With ωB97M-V/SMD//B3LYP-D4, we obtain for HF$_{2}$⁻-induced Si–N bond scission at the SiF$_{2}$-NH unit of the silicon nitride model ring SiF$_{2}$NH(SiH$_{2}$NH) in water (extra explicit waters: 3, etchant: 1 M, mechanism: associative) (remark: this method missed its lab check) a ΔG(separated reactants → product complex) at 25 °C of -158.3 kJ/mol.

Calculations on V-doped SiGe (F-43m, 6.25% of Si sites substituted, 1.5×10²¹ cm⁻³) (neutral dopants arranged periodically in an ordered alloy, fixed undoped r2SCAN cell, without spin-orbit interaction) with HSE06 on r2SCAN geometries (remark: not checked against measurements; its carriers are neither clearly free nor bound; the valence band edge is ill-defined) yield a theoretical V d in-gap level position (majority spin, mean) relative to the valence band maximum of 1.09 eV, a theoretical minimum energy of the spin-majority V d level in the band gap, measured from the valence band maximum of 1.09 eV, a theoretical upper band edge of the in-gap V d level (majority spin) above the VB edge of 1.09 eV, a filling fraction of the majority-spin V d state in the bandgap of 0.0 % and a V weight of the majority-spin V d level in the band gap of 42 %.

With r2SCAN, we obtain for an In atom (bonded to 5 O; 3.20 Å from the defect) at interstitial H (charge +1; as a hydroxyl; nearest metals In at 2.7 Å, Zn at 2.9 Å, In at 3.0 Å, Zn at 3.0 Å and In at 3.0 Å) in amorphous multicomponent oxide with In, Ga and Zn cations in a mole ratio of 2:2:1 (remark: such values missed their lab check, which had only other elements; a learned potential made the glass; includes a lasting rearrangement of the glass) a ¹¹⁵In C_Q of 178 MHz and an asymmetry parameter η of the electric field gradient tensor of 0.81.

Calculations on the reaction WO2Cl2* → WOCl2* + O* on Si-terminated tetragonal WSi2(112) precovered with 4.0 N(CH3)2 per nm² (1.24 nm² cell) with harmonic transition-state theory on RPBE//rev-vdW-DF2 (remark: the surface itself rearranges; the layer rearranges into a higher form than its reference, and a lower one may exist; any barrier to entering the layer is left out; may be too fast, as any rise to the separated fragments isn't counted) yield a log10 γ (reaction probability per gas-phase collision with the surface, no blocking by the layer, 300 °C) of -25.8.

Calculations on an O atom (bonded to 2 In, 1 Ga and 1 Zn; 2.68 Å from the defect) at an O vacancy holding two H (charge 0; as one H on metal and a hydroxyl; the missing O was bonded to 3 In; nearest metals In at 2.0 Å, In at 2.2 Å, In at 2.3 Å, Zn at 3.0 Å and In at 3.2 Å) in InGaZnO$_{4}$ (amorphous) with r2SCAN (remark: not checked against measurements; a learned potential made the glass; includes a lasting rearrangement of the glass; with the core hole its sign may differ) yield an initial-state chemical shift of the O 1s binding energy from its mean in the defect-free film of 0.59 eV and a defect-induced initial-state shift in the O 1s binding energy of the same atom of 0.25 eV.

With rev-vdW-DF2, we obtain for an ordered monolayer of C6H6O (R-OH → RO* + H*, R = phenyl, H* on a surface anion) on unmodified RuO$_{2}$ (110) surface (remark: this kind of calculation missed its lab check; r2SCAN+rVV10's magnetism here may be an artefact; at one density or more, without spin, though the layer may be magnetic) a most favourable monolayer density in terms of energy per molecule (of 2.55, 3.4 and 5.1) of 2.55 molecules/nm².

Calculations on the aqueous conversion of [NiCl(H2O)5]²⁺ (octahedral, doublet) to [NiCl(H2O)5]²⁺ (octahedral, quartet) with ωB97M-V/SMD//B3LYP-D4 with 12 explicit outer waters and a learned potential's vibrations (remark: not checked against measurements; unsure by about 10 kJ/mol) yield a standard Gibbs energy change at 25 °C of 56.0 kJ/mol.

With r2SCAN-D4/SMD//B3LYP-D4, we obtain for Si-O acid hydrolysis of Si(NH$_{2}$)(OH)$_{2}$-OSiH$_{3}$ (SiON cluster model) by H$_{3}$O⁺(aq) (extra explicit waters: 3, etchant: 1 M, mechanism: associative) (remark: this method missed its lab check) a G(TS3, H transfer) − G(isolated reactants) at 25 °C of 2.0 kJ/mol.

Calculations on gaseous Ti(OEt)3 (name: triethoxotitanium) with G0W0@ωB97X-D3(BJ)//ωB97X-D3(BJ) (remark: not checked against measurements) yield a negative of the energy of occupied level 13 relative to vacuum, counted from the highest, degenerate levels grouped of 20.0 eV, a negative of the energy of occupied level 14 relative to vacuum, counted from the highest, degenerate levels grouped of 20.1 eV, a negative of the energy of occupied level 15 relative to vacuum, counted from the highest, degenerate levels grouped of 23.7 eV and a negative of the energy of occupied level 16 relative to vacuum, counted from the highest, degenerate levels grouped of 29.8 eV.

With LAK on r2SCAN geometries, we obtain for an O atom (bonded to 4 In; 2.84 Å from the defect) at an O vacancy (charge +2; the missing O was bonded to 3 In and 1 Ga; nearest metals Ga at 2.0 Å, In at 2.3 Å, In at 2.7 Å, In at 2.8 Å and In at 3.1 Å) in amorphous In-Ga-O with In:Ga = 3:1 (remark: such values missed their lab check; a learned potential made the glass) a nuclear quadrupole coupling constant C_Q of ¹⁷O of 2.75 MHz.

Calculations on a regular Si atom (as a self-trapping site) near the interface of SiO2 on Si3N4 (0.8 Å into the amorphous SiO2 from interface 2, at a site bonded to 1 N + 3 O, Fermi level at the VBM of amorphous Si3N4) with r2SCAN (remark: one site in one model; not checked against measurements) yield a ΔE$_{f}$ for charge 0 relative to the neutral site as built of 0.00 eV and a ΔE$_{f}$ for charge -1 relative to the neutral site as built of 3.88 eV.

Calculations on the aqueous oxidation of the Ge-Si bond of GeH2(SiH3)-SiH3 (a cluster model of SiGe) by H2O2 with HCl (3 further explicit waters, etchant at 1 mol/L, its parts already together, one-step oxidation) with ωB97M-V/SMD//B3LYP-D4 (remark: this method missed its lab check) yield a TS free energy vs. isolated reactants (Ge-O and Si-O made, Ge-Si and O-O broken, with 2 H transfers) at 25 °C of 131.9 kJ/mol.

With HSE06 on r2SCAN geometries, we obtain for an O atom (bonded to 3 In and 1 Zn; 3.17 Å from the defect) at an O vacancy (charge +2; the missing O was bonded to 3 In and 1 Zn; nearest metals Zn at 2.0 Å, In at 2.4 Å, In at 2.5 Å, In at 2.6 Å and In at 3.3 Å) in amorphous In-Zn-O with In:Zn = 2:1 (remark: such values missed their lab check; a learned potential made the glass; the sign means little, as η is near 1) a nuclear quadrupole coupling constant C_Q of ¹⁷O of 1.61 MHz.

With r2SCAN, we obtain for an H atom (of a hydroxyl; nearest O at 0.970 and 2.16 Å; its O has Zn at 2.18 Å (which has 5 O), In at 2.27 Å (6 O), In at 2.37 Å (6 O)) at interstitial H (charge -1; as a hydroxyl; nearest metals In at 2.4 Å, Zn at 2.5 Å, In at 2.7 Å, In at 2.9 Å and In at 2.9 Å) in amorphous In-Zn oxide (In:Zn = 5:1) (remark: such values missed their lab check, which had only other elements; a learned potential made the glass; it may ionize in a larger cell; metals trap two of the electrons, and in HSE06 such forms are almost never as stable as charge +1) a ²H quadrupolar coupling constant (C_Q) of 0.283 MHz and an asymmetry parameter η of the electric field gradient tensor of 0.02.

Calculations on an O atom (bonded to 3 Ga; 2.85 Å from the defect) at interstitial H (charge +1; as a hydroxyl; nearest metals Ga at 2.3 Å, Ga at 2.4 Å, In at 2.8 Å, Ga at 2.9 Å and In at 3.0 Å) in amorphous multicomponent oxide with In, Ga and Zn cations in a mole ratio of 1:2:1 with r2SCAN (remark: such values missed their lab check; a learned potential made the glass; includes a lasting rearrangement of the glass; the sign means little, as η is near 1) yield a nuclear quadrupole coupling constant C_Q of ¹⁷O of 5.58 MHz and an asymmetry parameter η of the electric field gradient tensor of 0.94.

Calculations on ZnO (P63mc) with Ti on 6.25% of the Zn sites (2.6×10²¹ cm⁻³) (periodic array of neutral dopants, at the undoped r2SCAN lattice, site symmetry m, no spin-orbit coupling) with TASK on r2SCAN geometries (remark: the same calculation in HSE06 missed its lab check; another form is close in energy, and other methods may prefer it) yield an absorption-edge blueshift of the pristine host in the rigid-band approximation (RBA) at equivalent electron doping of 1.948 eV, an optical effective mass m*$_{opt}$ from rigidly filling the undoped host's conduction band with as many electrons of 0.559 mₑ and an unscreened plasma energy of the undoped host in the rigid-band approximation at the same electron concentration of 2.55 eV.

Calculations on an O atom (neighbours Ga at 1.83 Å (which has 4 O), In at 2.06 Å (6 O), In at 2.13 Å (4 O); 3.26 Å from the defect) at an O vacancy with one H 2.7 Å away (charge 0; as H on metal; the missing O was bonded to 1 In, 1 Ga and 2 Zn; the metals nearest to the vacant site are Ga at 1.7 Å, In at 2.0 Å, Zn at 2.8 Å, Zn at 3.0 Å and Zn at 3.0 Å) in amorphous multicomponent oxide with In, Ga and Zn cations in a mole ratio of 3:1:2 with LAK on r2SCAN geometries (remark: a learned potential made the glass; it may ionize in a larger cell; this form is never the stable one in HSE06) yield an atomic s spin population ρ$_{s}$ in the PAW sphere of 0.005 electrons and an on-site p spin magnetisation within the PAW radius of 0.041 electrons.

With one-shot HSE06 on r2SCAN+rVV10 orbitals and geometries, we obtain for an unsupported (100) nanosheet of 7 cation layers taken from cubic rock-salt MgO (Fm-3m) (unpassivated slab, 3×3 in-plane supercell, 1 Be in place of Mg per 79 Å², dopants in the second cation plane) (remark: not checked against measurements; the k-mesh can miss a band edge) an ionization potential (IP) at the face nearest the dopants of 5.96 eV, a far-side ionization potential (IP) of 6.27 eV, an EA (surface nearest the dopants) of 1.14 eV, an electron affinity (EA) at the face farther from the dopants of 1.45 eV and a theoretical band-gap energy (counting any surface states) of 4.82 eV.

With HSE06//r2SCAN+rVV10, we obtain for the initially bare TiO$_{2}$-terminated tetragonal SrTiO$_{3}$(001) surface with 2 Cl in place of each of 7.4 O per nm² (lateral cell area of 1.21 nm²) (remark: a rebuilt layer, which a real surface needn't reach) a ΔE$_{vac}$ vs. the unmodified surface (referenced to the potential deep in the slab) of 1.20 eV.

Calculations on an N atom (in C7H11HfN; bonded to 2 C and Hf, and to Hf of the surface) of the adsorbed product of the step O-H* + O-Hf(C5H5)(NMe2)2* → (O)2Hf(C5H5)(NMe2)* + HNMe2 (earlier: HfCp(NMe2)3 binds at O-H and loses NMe2 as HNMe2) on hydroxylated m-HfO$_{2}$(001) at a bridging OH coverage of 7.6 nm⁻² (θ = 0.95 nm⁻²) with r2SCAN ΔSCF on r2SCAN+rVV10 geometries (remark: not checked against measurements; the product may have lower forms) yield a N 1s core-level shift (CLS) vs. N bonded to 2 C and Hf in gas-phase CpHf(NMe2)3, averaged over 3 such atoms of 0.09 eV, a ground-state (initial-state) contribution to the N 1s binding-energy shift relative to N bonded to 2 C and Hf in gaseous HfCp(NMe2)3, averaged over 3 such atoms of 1.02 eV and a ΔE$_{FS}$, final-state part of the N 1s CLS referenced to N bound to 2 C and Hf in gaseous CpHf(NMe2)3, mean of 3 such atoms of -0.93 eV.

With optB88-vdW//rev-vdW-DF2, we obtain for the reaction Ni(cyclo[CCHCHCHCH])(NO)* → Ni(NO)* + cyclo[CCHCHCHCH]* on Al-terminated Ni2Al3(10-11) (remark: this method puts whole depositions too far uphill; a ligand is bound by another atom than usual) a ΔE$_{rxn}$ (species adsorbed separately) of -0.55 eV.

With PBEsol ΔSCF on r2SCAN+rVV10 geometries, we obtain for a C atom (bonded to 3 H and C) of intact adsorbed Si(nPr)(OMe)3 on anatase TiO$_{2}$(001) hydroxylated to 4.7 terminal OH groups/nm² (θ = 0.78 nm⁻²) (remark: not checked against measurements; the real surface's full reconstruction is left out) a core-level C 1s binding-energy shift (relative to C bonded to 3 H and C in gaseous Si(nPr)(OMe)3) of -0.30 eV.

With rev-vdW-DF2, we obtain for an ordered monolayer of the carboxylic acid C13H10O2 (R-COOH → RCOO* + H*, R = biphenyl-4-yl, H* on a surface anion) on unmodified GaN (10$\bar{1}$0) surface (molecular coverage 4.06 nm⁻², 2 per periodic cell) (remark: this kind of calculation missed its lab check) a molecular layer thickness, taken as the vertical distance from the uncoated surface's top atom to the layer's top atom, H not counted of 10.0 angstrom.

With a mean-field microkinetic model on r2SCAN+rVV10//rev-vdW-DF2 (worse than guessing on published processes), we obtain for iridium thermal ALD on the Ir(100) surface by alternating Ir(CH$_{2}$CHCH$_{2}$)(CO)$_{3}$ and O$_{2}$ pulses (doses: 10 Pa for 2 s then 100 Pa for 10 s, with 5 s purges) (remark: this model missed its lab check; the precursor already loosens a ligand as it lands; the model has no sink for the precursor's carbon, so any that stays limits growth; self-limited growth) a net Ir GPC at 200 °C of 5.0 atoms/nm² and a net Ir GPC at 300 °C of 5.9 atoms/nm².

Calculations on perovskite BaTiO3 with 1 C for Ti in 8 formula units (stress-free, space group R3m, pseudocubic axes a ≤ b ≤ c) with LDA (remark: not checked against measurements; functionals give different forms of the perovskite cell; includes local shifts around the defects) yield a polar displacement parallel to a averaged over titanium sites of 0.094 angstrom, a mean Ti polar displacement ⟨u$_{b}$⟩ of 0.094 angstrom and a site-averaged Ti polar displacement δ$_{c}$ of 0.094 angstrom.

With G₀W₀@r2SCAN + r2SCAN relaxation energies, we obtain for cadmium at the aluminum position (Cd$_{Al}$) in monoclinic Al$_{7}$BN$_{8}$ (space group #8) (ordered alloy, Wyckoff position 4b, coordinated by 4 N at an average distance of 1.90 Å) (remark: an unsure finite-size correction; the host's gap may be too narrow; not converged with the cell's size; not checked against measurements) a (+3/+2) triple donor level above the valence band of 0.47 eV.

With ωB97X-D3(BJ), we obtain for the gas-phase addition MoO2Br2 + SiH3N(CH3)2 → MoO(N(CH3)2)(SiH3O)Br2 an internuclear distance R(Si-N) of the ruptured bond in the reaction product of 4.51 angstrom, a Si-N Mayer BO (cleaved bond, product) of 0.00, a new Mo–N bond length in the product of 1.87 angstrom, a Mayer bond order (MBO) of the newly formed Mo–N bond in the product of 1.25, a new Si–O bond length in the product of 1.65 angstrom and a Mayer bond order (MBO) of the newly formed Si–O bond in the product of 1.00.

With HSE06 on r2SCAN geometries, we obtain for an In atom (bonded to 6 O; 2.95 Å from the defect) at interstitial H (charge +1; as a hydroxyl; nearest metals Ga at 2.4 Å, In at 2.6 Å, In at 2.7 Å, In at 2.9 Å and Ga at 3.1 Å) in amorphous In-Ga-O with In:Ga = 1:2 (remark: such values missed their lab check, which had only other elements; a learned potential made the glass; the sign means little, as η is near 1) a ¹¹⁵In C_Q of 154 MHz.

With r2SCAN ΔSCF on r2SCAN+rVV10 geometries, we obtain for a surface N atom (bonded to 5 Ti, and to W of the adsorbate; level with the adsorbate-free surface's top heavy atom) beside the adsorbed product of the step W(NtBu)2(NMe2)2 → W(NtBu)2(NMe2)* + NMe2* on clean TiN(100) slab (θ = 0.86 nm⁻²) (remark: its lab check passed, but had no case like this; the product may have lower forms) a N 1s core-level binding energy relative to E$_{F}$ (calibrated against one experimental peak) of 397.72 eV, a ΔE$_{B}$(N 1s) relative to the substrate line of 0.50 eV, an initial-state term of ΔE$_{B}$(N 1s) relative to the substrate line of 0.49 eV and a final-state contribution to the N 1s core-level shift relative to the substrate peak of 0.01 eV.

Calculations on S on Ge's site next to a vacancy of Ge in diamond-cubic Ge (space group Fd-3m) (at the measured lattice, charge 0) with r2SCAN (remark: the ground state's spin is unsure) yield a Bader partial charge q on one germanium atom lying 2.7 Å from the defect center of 0.03 e, an average net Bader charge of 2 germanium atoms at a distance of 2.8 Å from the defect centre of 0.08 e, an average net Bader charge of 3 germanium atoms at a distance of 3.1 Å from the defect centre of 0.25 e, an average net Bader charge of 2 germanium atoms at a distance of 4.0 Å from the defect centre of 0.02 e, an average net Bader charge of 5 germanium atoms at a distance of 4.1 Å from the defect centre of -0.01 e and a Bader partial charge q on one germanium atom lying 4.2 Å from the defect center of -0.02 e.

Calculations on nitrogen at the tellurium position (N$_{Te}$) in cubic ZnTe (space group #216) (charge -1, Td symmetry, local vibrational mode: the highest of 2, 3-fold degenerate) with RPBE at r2SCAN's lattice yield an ω$_{harm}$ (64-site cell, 1 k-point) of 496 cm-1.

Calculations on aq. Br$_{2}$ oxidation of Ga(OH)$_{2}$(H$_{2}$O)-PH$_{2}$ (Ga-P bond, GaP cluster model) (with 3 extra water molecules treated explicitly, 1 mol L⁻¹ etchant, oxidation via a multistep mechanism) with r2SCAN-D4/SMD//B3LYP-D4 (remark: this method missed its lab check; no saddle was found, so a constrained structure stands in for it; includes the metal's uptake of water; the metal may hold too few waters) yield a ΔG of TS2 vs. separated reactants (Ga–P cleavage, 25 °C) of -163.8 kJ/mol.